Relaxed structures from a DFT study of B on Si's site next to P on Si's site in Si2N2O (Cmc21)

They can include metastable forms, forms that only their symmetry keeps from distorting, and reference structures, such as a clean host or a free molecule. Many lattices were held, and may come from another functional. Learned potentials proposed many of the starting structures, and made any amorphous part.

A supercell with the defect (1 B, 64 N, 32 O, 1 P and 62 Si atoms, charge +1, net moment 1 μB), relaxed in HSE06:
160
Lattice="4.4423 8.2515 -9.7118 -4.4423 -8.2515 -9.7118 -13.327 -2.7505 0" pbc="T T T"
N -1.969 -0.626 -18.689
Si -11.761 -3.572 -17.006
Si -10.454 -0.829 -16.996
Si -7.307 -0.833 -16.995
Si -1.579 -0.808 -17.017
O -13.337 -3.884 -16.779
O -8.88 -1.147 -16.752
N -1.944 0.698 -16.252
N -11.377 -2.072 -16.242
N -6.396 -2.085 -16.222
N -2.498 -2.05 -16.249
N -6.93 0.674 -16.237
Si -10.483 -4.684 -14.578
Si -7.335 -4.636 -14.551
Si -11.755 -1.922 -14.57
Si -6.004 -1.93 -14.557
Si -2.857 -1.921 -14.57
Si -10.459 0.826 -14.565
Si -7.311 0.818 -14.566
Si -1.572 0.833 -14.57
O -8.898 -4.385 -14.328
O -4.435 -1.624 -14.314
O -8.883 1.133 -14.327
O -0.001 1.153 -14.335
N -10.797 -6.196 -13.818
N -6.391 -3.453 -13.778
N -11.38 -3.434 -13.814
N -2.484 -3.429 -13.813
N -10.838 -0.68 -13.81
N -6.934 -0.695 -13.808
N -1.938 -0.677 -13.814
N -6.395 2.065 -13.81
N -2.506 2.067 -13.814
Si -10.307 -6.326 -12.166
Si -11.735 -3.59 -12.138
Si -6.013 -3.613 -12.107
Si -2.862 -3.578 -12.141
Si -10.466 -0.82 -12.139
Si -7.322 -0.838 -12.142
Si -1.558 -0.83 -12.139
Si -6.024 1.921 -12.137
Si -2.87 1.92 -12.137
Si -1.566 4.668 -12.141
Si 1.58 4.694 -12.137
O -8.707 -6.56 -12.018
B -7.292 -6.326 -12.046
O -13.31 -3.916 -11.889
O -4.44 -3.912 -11.893
O -8.892 -1.15 -11.899
O -4.447 1.619 -11.889
O 0.009 4.357 -11.909
N -15.268 -7.566 -11.387
N -11.232 -7.574 -11.388
N -10.761 -4.819 -11.399
N -11.376 -2.073 -11.384
N -6.42 -2.106 -11.384
N -2.5 -2.065 -11.386
N -10.829 0.694 -11.384
N -6.925 0.659 -11.383
N -1.94 0.679 -11.384
N -6.435 3.424 -11.386
N -2.484 3.426 -11.382
N 1.932 6.217 -11.387
N -6.913 -4.903 -11.328
Si -6.011 -7.393 -9.774
Si -16.186 -10.159 -9.72
Si -14.862 -7.421 -9.723
Si -11.699 -7.425 -9.735
Si -10.43 -4.684 -9.727
P -7.279 -4.725 -9.749
Si -11.739 -1.924 -9.713
Si -6.038 -1.941 -9.729
Si -2.87 -1.935 -9.712
Si -10.456 0.839 -9.712
Si -7.309 0.815 -9.715
Si -1.574 0.825 -9.71
Si -6.03 3.576 -9.719
Si -2.874 3.578 -9.714
Si -1.573 6.32 -9.706
Si 1.569 6.35 -9.714
O -13.279 -7.105 -9.534
O -4.443 -7.073 -9.504
O -8.788 -4.403 -9.511
O -4.464 -1.696 -9.459
O -8.879 1.134 -9.47
O 0.008 1.091 -9.454
O -4.452 3.884 -9.49
O -0.004 6.638 -9.45
N -15.258 -8.923 -8.958
N -11.364 -8.929 -8.952
N -10.797 -6.175 -8.958
N -6.937 -6.127 -8.972
N -6.441 -3.506 -9.006
N -11.299 -3.424 -8.952
N -2.448 -3.427 -8.957
N -10.845 -0.665 -8.954
N -6.944 -0.707 -8.961
N -6.391 2.061 -8.961
N -6.942 4.829 -8.964
N 1.969 4.848 -8.957
N -1.994 -0.667 -8.945
N -2.479 2.078 -8.944
N -1.964 4.818 -8.941
Si -10.465 -6.328 -7.277
Si -7.321 -6.32 -7.269
Si -11.744 -3.571 -7.287
Si -6.025 -3.604 -7.291
Si -2.857 -3.585 -7.297
Si -10.465 -0.816 -7.283
Si -7.32 -0.833 -7.286
Si -1.586 -0.827 -7.284
Si -6.021 1.92 -7.289
Si -2.87 1.927 -7.279
Si -1.566 4.667 -7.276
Si 1.582 4.688 -7.288
O -8.886 -6.647 -7.062
O -13.328 -3.871 -7.085
O -4.447 -3.905 -7.118
O -8.892 -1.154 -7.049
O -4.443 1.621 -7.034
O 0.009 4.352 -7.05
N -6.397 -2.093 -6.556
N -15.281 -7.575 -6.524
N -10.843 -4.822 -6.522
N -6.95 -4.82 -6.525
N -11.391 -2.06 -6.523
N -2.491 -2.077 -6.528
N -10.824 0.693 -6.528
N -6.929 0.668 -6.533
N -1.968 0.683 -6.495
N -6.409 3.427 -6.535
N -2.474 3.415 -6.487
Si -6.02 -1.938 -4.873
Si -2.875 -1.931 -4.861
Si -10.44 0.834 -4.857
Si -7.295 0.822 -4.855
Si -10.477 -4.672 -4.846
Si -7.328 -4.672 -4.845
Si -11.752 -1.908 -4.848
Si -1.555 0.804 -4.837
O -8.901 -4.347 -4.614
O -4.448 -1.618 -4.642
O -8.866 1.155 -4.617
O -0.011 1.199 -4.589
N -11.415 -3.429 -4.101
N -6.393 -3.437 -4.104
N -2.483 -3.422 -4.098
N -10.813 -0.678 -4.101
N -6.923 -0.69 -4.112
N -1.982 -0.664 -4.096
N -2.455 2.105 -3.938
Si -11.782 -3.561 -2.421
Si -10.427 -0.817 -2.428
Si -7.261 -0.813 -2.43
Si -1.629 -0.747 -2.411
O -13.371 -3.8 -2.17
O -8.844 -1.077 -2.177
N -11.345 -2.064 -1.674
N -6.382 -2.081 -1.668
N -2.014 0.789 -1.71
